DFT results

Q: What does r2SCAN give for SnGe4C (P3m1)?
A: The calculated VBM–CBM gap is 0.00 eV.

Task: estimate the HISS result for MoCrGaC (P-3m1).
Answer: volume per atom 11.6 Å³/atom

Q: What does MGGAC give for Sr2Mo2CP2 (C2/m) (-1% biaxial strain in the (100) plane)?
A: The D(E) averaged from about 0.2 eV below to about 0.2 eV above EF is 0.615 states/eV per atom.

Task: estimate the PBEsol+DMFT result for VCu8 (I4/mmm) (+3% uniaxial strain along [001]) (remark: not the ground state).
Answer: largest long-lived d-shell local moment in the paramagnetic state 2.671 μB and largest instantaneous d-shell magnetic moment 3.043 μB

Task: estimate the HSE12s result for Ti2TaAl (P4/mmm).
Answer: calculated VBM–CBM gap 0.00 eV

Task: estimate the MACE-MPA-0 (machine-learned potential) result for B2 MgLa (Pm-3m).
Answer: isotropic shear modulus μ (Hill approximation) 22.78 GPa, Hill-averaged Young's modulus 57.05 GPa, second-order elastic constant C11 54.11 GPa, second-order elastic constant C12 30.49 GPa, second-order elastic constant C44 35.31 GPa and νH 0.252

Task: estimate the AM05 result for AuVS2 (R-3m) (at 5 gigapascals).
Answer: D(E) averaged from about 0.2 eV below to about 0.2 eV above EF 0.466 states/eV per atom and average Fermi velocity 3.658 10⁵ m/s

Q: What does PBEsol give for KScTe2 (R-3m) (in the RbScTe2 lattice)?
A: The second-order elastic constant C33 is 47.00 GPa, the second-order elastic constant C44 is 15.33 GPa, the νH is 0.230, the polycrystalline longitudinal elastic wave velocity vl is 3.367 km/s, the S-wave velocity of the polycrystalline material is 1.993 km/s and the Debye temperature derived from elastic moduli is 205.3 K.

Q: What does SevenNet-l3i5 (machine-learned potential) give for ordered FeCo2Al0.5In0.5 (P4/nmm)?
A: The lowest q = 0 optical phonon frequency ν_opt (minus sign if imaginary) is 75.29 cm⁻¹.

Task: estimate the PBEsol+SOC result for VPd3 (Pm-3m).
Answer: D(E) averaged from about 0.2 eV below to about 0.2 eV above EF 1.207 states/eV per atom, maximum local spin moment 1.341 μB and maximum absolute m_orb over all atomic sites 0.025 μB

Q: What does rev-vdW-DF2 give for Ti3Sn (Pm-3m) (-2.4% isotropic strain within the (110) plane)?
A: The D(E) averaged from about 0.2 eV below to about 0.2 eV above EF is 1.486 states/eV per atom, the strain-induced change in total energy is 15.99 meV atom⁻¹ and the average of the two in-plane principal stresses (tension taken as positive) is -5.817 GPa.

Q: What does PBEsol+DMFT give for NbW3SSe7 (P3m1)?
A: The calculated VBM–CBM gap is 0.00 eV.